| compound | symmetry | case | functional | remark | result |
|---|---|---|---|---|---|
| tetragonal WRu₂Zn (110) | P4/mmm | 4.3 Å film | optB88-vdW | doubtful: it includes the strain energy of another functional's geometry | surface energy σ 2.34 J/m^2 |
| monoclinic NaMg₇C₁₂ | C2/m | close pair | HSE | doubtful | calculated energy of the lowest unoccupied state relative to the highest occupied state 0.098 eV |
| Pt5Se9Te | P3m1 | neutral Te interstitial, 45-atom cell | GFN1-xTB (tight binding) | - | density of states within about 0.4 eV of the Fermi energy 0.340 states/eV per atom |
| orthorhombic BaSr₃S₄ | Cmmm | point defect Se_S (next to 2 Ba and 4 Sr), 1 in 16 | r2SCAN+SOC | - | calculated largest E_g near the Fermi energy 2.691 eV; calculated energy of the lowest unoccupied state relative to the highest occupied state 2.691 eV |
| monoclinic NbVMo₃ | C2/c | point defect Fe_Mo (next to 7 Mo, 6 Nb and 1 V), 1 in 18 | r²SCAN | - | lattice parameter a 4.426 Å; lattice constant b 15.65 Å; unit-cell parameter c 4.431 Å; average distance from the dopant site to its 14 nearest neighbors 2.890 Å; volumetric strain based on volume per atom -1.139 % |
| monoclinic AlNbO₄ | P2/c | - | LDA | doubtful | orientationally averaged effective hole mass (harmonic average) 2.047 m_e |
| tetragonal HfTi₃C₂N₂ (110) | P4mm | 10.9 Å film | vdW-DF-C09 | doubtful: it includes the strain energy of another functional's geometry | surface energy σ 1.83 J/m^2 |
| tetragonal RuIr₈ (110) | I4/mmm | 22.9 Å film | GGA-PBEsol | - | work function Φ 5.61 eV |
| Pd5Au2Zn2 | C2/m | - | GGA-PBEsol | - | density of states within about 0.4 eV of the Fermi energy 0.523 states/eV per atom |
| tetragonal Cd₄MnS₄Se | I-4 | point defect P_S, 8.33% P | TASK | - | total magnetic moment per cell 14 μB; max. atomic spin moment m_s 4.421 μB |
| rhombohedral MgTi₂C | R3m | - | PET-OMAD-S (machine-learned potential) | - | G_H 56.35 GPa; Hill-averaged Young's modulus 139.8 GPa; elastic stiffness c11 222.4 GPa; elastic stiffness c12 61.63 GPa; elastic stiffness c13 29.50 GPa; elastic stiffness c33 146.6 GPa |
| rhombohedral HfSnPtSe₆ | R3 | two-dimensional crystal, 1 layer | rVV10 | - | conduction band minimum below the vacuum level 5.09 eV |
| orthorhombic GaAlNAs | Pmn2₁ | point defect Sn_Al, 1 in 8 | r²SCAN | - | lattice parameter a 3.560 Å; lattice constant b 7.286 Å; unit-cell parameter c 4.969 Å; average distance from the dopant site to its 3 nearest neighbors 2.369 Å; volumetric strain based on volume per atom 3.211 % |
| orthorhombic In₃Ga₃S₈ | Imm2 | point defect V_Ga⁰ (6-fold site), 28-atom cell, from the pure elements | HSE | doubtful: it includes the strain energy of another functional's geometry | formation enthalpy -0.74 eV |
| Ca4Ag2InGa | R-3m | Si substituting for Ga, 1 in 4 | GGA-PBEsol | - | density of states within about 0.4 eV of the Fermi energy 0.605 states/eV per atom |
| Pd₃Te | - | (110) slab, about 14 Å thick, with Pt for the outermost Pd | GGA-PBEsol | doubtful: the cells may differ in a second way, such as a distortion that only some of them made, so their differences needn't come from the stated change | density of states within about 0.2 eV of the Fermi energy 0.602 states/eV per atom |